| Compound | Symmetry | System | Theory | Remark | Result |
|---|---|---|---|---|---|
| cubic LaRhSi (210) surface | P2₁3, No. 198 | - | RPBE | on (210), nearest to Si | barrier to splitting adsorbed N2 in RPBE 0.62 eV |
| orthorhombic DyNiC₂ (111) surface | Amm2, No. 38 | - | RPBE | - | barrier to splitting adsorbed N2 in RPBE 2.47 eV; barrier to splitting gaseous N2 in RPBE 2.03 eV; energy of N2's fragments side by side in RPBE 0.31 eV; transition-state energy for splitting N2 in RPBE 2.03 eV; adsorption energy of whole N2 in RPBE -0.45 eV |
| tetragonal TcAuAl₂ (111) surface | P4/mmm, No. 123 | - | RPBE | on (111), nearest to Al and Tc | barrier to splitting adsorbed N2 in RPBE 2.66 eV; barrier to splitting gaseous N2 in RPBE 1.95 eV; transition-state energy for splitting N2 in RPBE 1.95 eV |
| orthorhombic La₂PdAu (001) surface | Pmma, No. 51 | - | RPBE | - | barrier to splitting adsorbed N2 in RPBE 0.85 eV; barrier to splitting gaseous N2 in RPBE 0.60 eV; energy of N2's fragments side by side in RPBE -0.85 eV; transition-state energy for splitting N2 in RPBE 0.60 eV; adsorption energy of whole N2 in RPBE -0.24 eV |
| hexagonal Y₃PdAg₂In₃ (11-21) surface | P-62m, No. 189 | - | RPBE | on the YAg side of (11−21), nearest to Y | barrier to splitting adsorbed N2 in RPBE 0.81 eV; transition-state energy for splitting N2 in RPBE 0.46 eV; energy of N2's fragments side by side in RPBE -1.05 eV |
| orthorhombic Ce₂Ni₇RhP (010) surface | Amm2, No. 38 | - | RPBE | - | barrier to splitting adsorbed N2 in RPBE 1.20 eV; barrier to splitting gaseous N2 in RPBE 0.06 eV; energy of N2's fragments side by side in RPBE -0.85 eV; transition-state energy for splitting N2 in RPBE 0.06 eV; adsorption energy of whole N2 in RPBE -1.13 eV |
| YPtSi | Pnma | (101) surface | RPBE | - | barrier to splitting adsorbed N2 in RPBE 0.82 eV; adsorption energy of whole N2 in RPBE -0.27 eV; energy of N2's fragments side by side in RPBE 0.12 eV |